DFT results

We ran r2SCAN+rVV10 on the reaction In-O + HCl → In-Cl + H-O of one molecule with one In-O bond in InGaZnO$_{4}$ in the amorphous state (at one 2.09 Å bond picked as typical, with the attacked In bonded to 5 O, and the leaving O to 1 Ga, 1 Zn and 1 In at angles of 102° and 137° to the bond, before the molecule comes) (remark: a learned potential made the glass) and found that its Bader charge of the attacked In is 1.93 e and its Bader charge of the leaving O is -1.29 e.
We ran r2SCAN on GaAs (F-43m) with P on 3.12% of the As sites (6.9×10²⁰ cm⁻³) (periodic array of neutral dopants, at the undoped r2SCAN lattice, no spin-orbit coupling) (remark: not checked against measurements) and found that its energy of the conduction valley at L relative to the band edge (undoped host) is 0.409 eV and its change on doping in the energy of the conduction valley at L relative to the band edge is -0.004 eV.
We ran PBEsol on HSE06 geometries on a defect pair of a titanium-on-hafnium substitution and nitrogen in an interstitial position ($\mathrm{Ti_{Hf}}$–$\mathrm{N_{i}}$) in monoclinic hafnium(IV) oxide (charge +2, spin 1/2, about C1 symmetry, nucleus: Hf with 7 O at 2.06 to 2.28 Å and 1 N at 2.43 Å, 2.43 Å from the atom with the most spin) (remark: the isotropic part lacks core polarization) and found that its isotropic ¹⁷⁷Hf hyperfine coupling a is -6.07 MHz and its axial ¹⁷⁷Hf hyperfine coupling b (A∥ = a + 2b) is -0.44 MHz.
When CHCHCCHC adsorbed on Co/Si-terminated CoSi2(110) is calculated with rev-vdW-DF2 (remark: this method missed its lab check), the formation energy (against CH4(g) and H2(g)) is 5.43 eV.
We ran HSE06 on an O vacancy near the interface of orthorhombic Hf$_{0.5}$Zr$_{0.5}$O$_{2}$(100) on amorphous Al$_{2}$O$_{3}$ (0.7 Å into the amorphous Al2O3 from interface 1, at a site bonded to 2 Al + 1 Hf) (remark: one site in one model; a lower structure may be missing; this method missed its lab check) and found that its effective correlation energy U (charge +1) is 0.34 eV.
We ran LAK on r2SCAN geometries on an O atom (bonded to 3 Ga at 1.88 to 2.01 Å) in Ga$_{2}$O$_{3}$ in the amorphous state (defect-free, quenched sample 7) (remark: such values missed their lab check; a learned potential made the glass) and found that its quadrupole coupling C_Q of ¹⁷O is 4.60 MHz.
We ran r2SCAN on N on O's site next to Si on Al's site in rhombohedral LaAlO3 (R-3c) (charge 0) and found that its Bader charge of O (mean over 4 atoms 2.1 Å from the defect's centre) is -1.56 e, its Bader charge of O (one atom 2.8 Å from the defect's centre) is -1.55 e, its Bader charge of La (mean over 3 atoms 2.8 Å from the defect's centre) is 2.12 e, its Bader charge of Al (one atom 2.8 Å from the defect's centre) is 2.51 e, its Bader charge of La (one atom 2.9 Å from the defect's centre) is 2.13 e and its Bader charge of O (mean over 2 atoms 3.4 Å from the defect's centre) is -1.56 e.
We ran rev-vdW-DF2 on the band of the antisymmetric Hf-N stretch of N bonded to two C and Hf (mixed with the rock of CH3 bonded to N; bend of OH bonded to Hf and Si; one mode per cell) at the reacting site after the step B-O-H* + Hf(NMe2)4 → B-O-Hf(NMe2)3* + HNMe2 (earlier: BCl3 binds at O-H and loses Cl as HCl, then H2O replaces the grafted group's Cl with OH, releasing HCl (twice)) on α-cristobalite SiO$_{2}$(101) surface with 4.9 single silanol groups per nm² (1.6 nm² cell) (remark: such values missed their lab check in r2SCAN+rVV10; the product may have lower forms) and found that its harmonic wavenumber is 522 cm-1.